Calculated properties

We ran DFT-PBEsol on a (100) slab of tetragonal iridium(IV) oxide (IrO2) in P42/mnm (6.7 Å thick film) and found that its mean distance to the nearest neighbour is 1.951 Å, its distance between the film's outermost nuclei is 6.514 Å and its shortest distance between two atoms is 1.947 Å.
When the point defect As_S (site 3 of 4) in trigonal W3MoS4Se4 in P3m1 (1 out of 12) is calculated with PBE+D3(BJ), the lattice constant a is 3.225 Å, the lattice constant c is 24.72 Å, the mean distance from the doped site to its 3 nearest neighbours is 2.538 Å and the change in volume per atom is -0.104 %.
We ran PET-MAD-S 1.6 (machine-learned potential) on a 2D form of α-dibismuth triselenide (1-layer-thick film) (remark: doubtful: it includes the strain energy of another functional's geometry) and found that its formation energy is -0.42 eV per atom.
We ran DFT-PBEsol on the (111) surface of CuNi3 in Pm-3m (6.0 Å film) (remark: doubtful) and found that its density of states within about 0.2 eV of the Fermi level is 1.389 states/eV per atom.
When undoped SiC (2H, P63mc) is measured, the band gap is 3.2 eV. We ran DFT (LDA) on the point defect P_Si in 2H-carborundum (4.17% P substitution) and found that its calculated widest gap near the Fermi level is 2.136 eV and its calculated gap between filled and empty levels is 0.000 eV.
We ran DFT-HSE06 on the point defect V_Ge^{0} in a sheet of germanium disulphide (GeS2) (36-atom host supercell) and found that its calculated gap between filled and empty levels is 1.719 eV, its net spin moment of the cell is 4 μB and its largest spin moment on one atom is 0.423 μB.
We ran DFT-r2SCAN on the (001) monoclinic Mg4Ni3 surface in C2/m (10.7 Å thick film) and found that its mean distance to the nearest neighbour is 2.462 Å, its distance between the film's outermost nuclei is 9.065 Å and its shortest distance between two atoms is 2.306 Å.
When the (100) surface of Al5As2Sb3 in I-4m2 (4.2 Å film) is calculated with DFT-HSE06, the ionization potential is 5.54 eV.
We ran DFT-PBEsol on the (11-20) CuPt-ordered In2AsSb surface (8.9 Å thick film) and found that its ionization potential is 4.74 eV.
When PtAu in P4/mmm is calculated with DFT-PBEsol, the volume is 16.1 Å³ per atom.
We ran EAM (force field) on CoNi2Cu in Pmm2 (remark: without LO-TO splitting) and found that its highest zone-center phonon frequency is 311 cm⁻¹.
We ran MS2 on the (10-10) surface of hcp Al in P63/mmc (12.4 Å film) and found that its density of states within about 0.4 eV of the Fermi level is 0.470 states/eV per atom.
When the (001) orthorhombic BaAg2SnSe4 surface in I222 (8.6 Å thick film) is calculated with HSE06@PBE, the ionization potential is 5.80 eV.
We ran HSE06@PBE on In6Te2SeS3 in Cm and found that its calculated band gap is 0.75 eV.
We ran DFT-PBE on a slab cut parallel to the (100) plane of BaAl4 (approximately 9 Å thick) and found that its lattice constant a is 4.580 Å, its lattice constant b is 11.33 Å, its mean distance to the nearest neighbour is 2.862 Å and its height between the outermost atoms is 7.107 Å.
When hexagonal zirconium(III) nitride (ZrN) in P63/mmc is calculated with LDA (VWN), the density of states within about 0.2 eV of the Fermi level is 0.257 states/eV per atom.